Simulation summary

formula	space group	system	theory	remark	result
amorphous In-Ga-Zn oxide (In:Ga:Zn = 2:2:1)	-	Zn atom (neighbours O at 1.93, 1.96, 1.99 and 2.08 Å; nearest metal Ga at 2.87 Å; 2.43 Å from the defect) at interstitial H (charge +1; as a hydroxyl; nearest metals Zn at 2.4 Å, In at 2.6 Å, In at 2.7 Å, Zn at 2.8 Å and Ga at 2.9 Å)	r2SCAN ΔSCF	not checked against measurements; a learned potential made the glass; without the cell's charged background, about 0.2 eV higher per unit of positive charge	Zn 2p core-level shift (CLS) from the mean Zn binding energy in the pristine film 0.21 eV
the 180° domain wall on (10-10) in wurtzite CdSe	-	the zigzag inversion boundary IDB*	RPA@r2SCAN on r2SCAN+rVV10 geometries	not checked against measurements; in a short cell, with convergence untested	γ$_{DW}$ 106 mJ/m²; DW migration barrier (whole wall, one step) 184.0 mJ/m²
the gas-phase dissociative electron attachment e⁻ + NMe3 → NMe2 + CH3⁻	-	parent molecule: trimethylamine	r2SCAN-D4//ωB97X-D3(BJ)	not checked against measurements	thermochemical threshold at 0 K 3.02 eV
Cu	Fm-3m	free-standing 0.76 nm thick (110) film, 6 atomic layers, with 5.5 Cl atoms/nm² adsorbed in an ordered layer on the top face	RPBE on rescaled r2SCAN geometries	-	N(E$_{F}$) per atom of the conductor 0.330 states/(eV atom)
V_O near the a-Al$_{2}$O$_{3}$/a-InGaZnO$_{4}$ interface	-	3.9 Å into the amorphous InGaZnO4 from interface 2, at a site bonded to 3 Ga + 1 Zn	HSE06	one site in one model	net spin polarization N↑ − N↓ in charge state 0 0.00 μ_B; minimum cross-vacancy Ga-Zn distance, q = 0 2.47 Å
diffusion of the O vacancy along the (-101) twin boundary in monoclinic HfO2	-	charge +2	r2SCAN	not checked against measurements; no finite-size charge correction	ΔE$_{m}$ ([010]) 1.71 eV; ΔE$_{m}$ ([$\bar{1}$0$\bar{1}$]) 1.29 eV; migration barrier along the easiest direction, referenced to bulk 0.48 eV
Ti(CH$_{3}$)I$_{3}$ surface species on an Al$_{3}$Ti(110) slab with aluminum termination	-	-	rev-vdW-DF2	this method missed its lab check	formation energy w.r.t. Ti(s) + CH$_{4}$(g) + HI(g) + H$_{2}$(g) -5.02 eV
bare Ir(111)	-	Cl atom (bonded to Ga, and to Ir of the surface; one of 2 alike) of intact adsorbed GaCl3, coverage 0.98 per nm²	r2SCAN on r2SCAN+rVV10 geometries	at best metastable, as a reacted form is lower	ground-state partial charge on Cl from Bader analysis -0.47 e; Q$_{Bader}$ of Cl (final state, incl. core-hole charge) 0.01 e; ΔN$_{Bader}$ of the adsorbate (core-hole state minus ground state, overestimates charge transfer) 0.62